Calculated properties

formula & space group & case & functional & remark & result \\
\hline
α-cristobalite SiO$_{2}$(101) surface with 4.9 single silanol groups per nm² & - & band of the bend of CH bonded to two C and Hf (the 2nd highest in wavenumber of 6 such; 2 modes per cell) at the reacting site after the step O-H* + HfCp2Cl2 → O-Hf(C5H5)2Cl* + HCl, 1.6 nm² surface cell & rev-vdW-DF2 & not checked against measurements; the product may have lower forms & infrared intensity (per cell, field normal to the surface) 0.1 km/mol \\
reaction cyclo[C(CH3)(NCH3)N(CH3)SiH]* → SiHC(CH3)(NCH3)2* on Ni/Si-terminated NiSi(010) (axes b < a < c) & - & - & r2SCAN+rVV10//rev-vdW-DF2 & not checked against measurements & reaction energy (each species adsorbed separately) -0.20 eV \\
zinc-blende cadmium telluride & - & V$_{Te}$–P$_{Te}$ center, in the lowest-energy configuration along its migration path & HSE & not checked against measurements & relaxation volume (charge +1, Fermi level at the valence band top) 9.9 Å³; relaxation volume (charge +1, Fermi level at the conduction band bottom) 23.7 Å³ \\
alpha-aluminum oxide & R$\bar{3}$c & Cu$_{i}$–N$_{O}$ center, charge +1, spin 1/2, about C1 symmetry, nucleus: N with 4 Al at 1.88 to 2.00 Å and 1 Cu at 1.90 Å, part of the defect, 1.9 Å from the atom with the most spin & r2SCAN on HSE06 geometries & in a test radical the isotropic part was over 25% off the all-electron value & isotropic ¹⁴N hyperfine coupling a 16.8 MHz; axial ¹⁴N hyperfine coupling b (A∥ = a + 2b) 10.7 MHz \\
transition state of the gas-phase protolysis InCp + N2H4 → In(NH2NH) + CpH & - & singlet pathway & ωB97X-D3(BJ) & - & In-C distance (breaking bond) 2.92 Å; In-C Mayer bond order (breaking bond) 0.39; H-N distance (breaking bond) 1.50 Å; H-N Mayer bond order (breaking bond) 0.27; In-N distance (forming bond) 2.20 Å; In-N Mayer bond order (forming bond) 0.62 \\
A-type lanthana & - & V$_{La}$–N$_{O}$ center, charge -3, spin 1/2, on the O site with 6 La at a mean 2.73 Å, about C1 symmetry, nucleus: La with 6 O at 2.37 to 2.78 Å and 1 N at 2.42 Å, 2.42 Å from the atom with the most spin & DD-PBE0 on HSE06 geometries & the isotropic part lacks core polarization & isotropic ¹³⁹La hyperfine coupling a 265 MHz; axial ¹³⁹La hyperfine coupling b (A∥ = a + 2b) 66.2 MHz \\
m-hafnia & - & Nb$_{Hf}$–F$_{O}$ center, defect charge 0, spin quantum number 1, O lattice site coordinated to 3 Hf, ⟨d⟩ = 2.08 Å, point symmetry approx. C1 & PBEsol on HSE06 geometries & - & net spin on all the F atoms 0.06 electrons; net spin on all the Hf atoms 0.15 electrons; net spin on all the Nb atoms 1.36 electrons; net spin on all the O atoms 0.42 electrons \\
bare GaN(10$\bar{1}$0) surface with no adsorbates & - & band of the antisymmetric N-C stretch of CH3 bonded to N (one mode per cell) at the reacting site after the step SiMe3(NMe2) → SiMe3* + NMe2*, 1.0 nm² surface cell & rev-vdW-DF2 & the product may have lower forms & harmonic wavenumber 1156 cm-1 \\